Y2NiGe3 in P6/mmm, Fe substituting for Ni, 1 in 4 by DFT-HSE06 (remark: doubtful) → total spin magnetic moment of the cell 2.139 μ_B
SrZrGeO5 in C2/c, neutral Sr vacancy, 32-atom cell by r2SCAN+D3(BJ) → total spin magnetic moment of the cell 2 μ_B, maximum local spin moment 0.539 μ_B
wurtzite beryllium oxide in P6_3mc, No. 186, silver-for-beryllium substitution, 1 of 18 replaced by DFT-r2SCAN → total spin magnetic moment of the cell 1 μ_B, maximum local spin moment 0.373 μ_B
ZnTe in F-43m, Zr substituting for Zn, 1 in 16 by BEEF-vdW (remark: doubtful: the moment doesn't fit the electron count, so bands are partly filled on this k-mesh) → total spin magnetic moment of the cell 1.748 μ_B, maximum local spin moment 0.998 μ_B
2H-molybdenum diselenide, germanium incorporated on the molybdenum sublattice (Ge_Mo), site fraction 1/8 by optB88-vdW (remark: doubtful: the moment doesn't fit the electron count, so bands are partly filled on this k-mesh) → total spin magnetic moment of the cell 1.059 μ_B, maximum local spin moment 0.212 μ_B
monoclinic Sr2LaTaO6 in P2_1/c, No. 14, calcium incorporated on the lanthanum sublattice (Ca_La), site fraction 1/4 by DFT-r2SCAN → total spin magnetic moment of the cell 1 μ_B, maximum local spin moment 0.133 μ_B
2H-zinc selenide, palladium incorporated on the zinc sublattice (Pd_Zn), site fraction 1/18 by DFT-HSE06 → total spin magnetic moment of the cell 2 μ_B, maximum local spin moment 0.892 μ_B
monoclinic Li3H3N2 in Pm, No. 6, neutral nitrogen vacancy (V_N) (4-fold site), 32-atom host supercell by DFT-PBEsol (remark: doubtful) → total spin magnetic moment of the cell 0.333 μ_B, maximum local spin moment 0.012 μ_B